C₈H₁₁ClCuN₂O₃S [P1̄] | r2SCAN+rVV10 | average volume of nitrogen atoms by Bader partitioning 11.3 Å³ | average volume of hydrogen atoms by Bader partitioning 5.5 Å³ | average volume of copper atoms by Bader partitioning 10.5 Å³ | average volume of carbon atoms by Bader partitioning 9.7 Å³ | average volume of oxygen atoms by Bader partitioning 16.6 Å³ | average volume of sulfur atoms by Bader partitioning 5.1 Å³
BaAg₂CrS₄ [I222] | r2SCAN | average volume of silver atoms by Bader partitioning 21.1 Å³ | average volume of barium atoms by Bader partitioning 26.5 Å³ | average volume of chromium atoms by Bader partitioning 10.5 Å³ | average volume of sulfur atoms by Bader partitioning 27.1 Å³
Sr2Ag3AlGe4 [P-4m2] | r2SCAN | average volume of strontium atoms by Bader partitioning 19.0 Å³ | average volume of silver atoms by Bader partitioning 22.1 Å³ | average volume of aluminum atoms by Bader partitioning 11.3 Å³ | average volume of germanium atoms by Bader partitioning 24.6 Å³
Ca₃ZnGa₃ [C2/m] | r2SCAN | average volume of calcium atoms by Bader partitioning 15.6 Å³ | average volume of zinc atoms by Bader partitioning 22.7 Å³ | average volume of gallium atoms by Bader partitioning 32.5 Å³
SrPdO₃ [R3̄c] | r2SCAN | average volume of strontium atoms by Bader partitioning 15.2 Å³ | average volume of palladium atoms by Bader partitioning 11.0 Å³ | average volume of oxygen atoms by Bader partitioning 11.8 Å³
SrFeAl₃ [Pm3̄m] | r2SCAN | average volume of strontium atoms by Bader partitioning 18.9 Å³ | average volume of iron atoms by Bader partitioning 35.8 Å³ | average volume of aluminum atoms by Bader partitioning 14.7 Å³
LiV₂B₆ [P6/mmm] | r2SCAN | average volume of lithium atoms by Bader partitioning 2.6 Å³ | average volume of vanadium atoms by Bader partitioning 8.2 Å³ | average volume of boron atoms by Bader partitioning 8.5 Å³
AgGaAl₄ [P2₁/m] | r2SCAN | average volume of silver atoms by Bader partitioning 20.1 Å³ | average volume of gallium atoms by Bader partitioning 19.4 Å³ | average volume of aluminum atoms by Bader partitioning 14.7 Å³
PbGaTaO₅ [C2/c] | r2SCAN | average volume of lead atoms by Bader partitioning 21.2 Å³ | average volume of gallium atoms by Bader partitioning 8.9 Å³ | average volume of tantalum atoms by Bader partitioning 8.9 Å³ | average volume of oxygen atoms by Bader partitioning 14.4 Å³
SrBi2B4O10 [P-1] | r2SCAN | average volume of strontium atoms by Bader partitioning 16.6 Å³ | average volume of bismuth atoms by Bader partitioning 19.3 Å³ | average volume of boron atoms by Bader partitioning 1.5 Å³ | average volume of oxygen atoms by Bader partitioning 14.9 Å³
Mg5Pd2 [P63/mmc] | r2SCAN | average volume of magnesium atoms by Bader partitioning 8.0 Å³ | average volume of palladium atoms by Bader partitioning 46.2 Å³
Zr6FeAl2 [P-62m] | r2SCAN | average volume of zirconium atoms by Bader partitioning 18.5 Å³ | average volume of iron atoms by Bader partitioning 21.6 Å³ | average volume of aluminum atoms by Bader partitioning 25.1 Å³
Zr₂PdH₂ [I4/mmm] | r2SCAN | average volume of zirconium atoms by Bader partitioning 14.4 Å³ | average volume of palladium atoms by Bader partitioning 23.2 Å³ | average volume of hydrogen atoms by Bader partitioning 6.3 Å³
dolomite-type SrSn(BO₃)₂ | r2SCAN | average volume of strontium atoms by Bader partitioning 16.9 Å³ | average volume of tin atoms by Bader partitioning 9.6 Å³ | average volume of boron atoms by Bader partitioning 1.6 Å³ | average volume of oxygen atoms by Bader partitioning 14.9 Å³
CsW₃Br₃Cl₄ [P3̄1c] | r2SCAN+U+rVV10 | average volume of cesium atoms by Bader partitioning 39.3 Å³ | average volume of tungsten atoms by Bader partitioning 13.9 Å³ | average volume of bromine atoms by Bader partitioning 39.3 Å³ | average volume of chlorine atoms by Bader partitioning 27.1 Å³
Sr₂Pt₂Sb [Immm] | r2SCAN+rVV10 | average volume of strontium atoms by Bader partitioning 18.6 Å³ | average volume of platinum atoms by Bader partitioning 27.5 Å³ | average volume of antimony atoms by Bader partitioning 30.3 Å³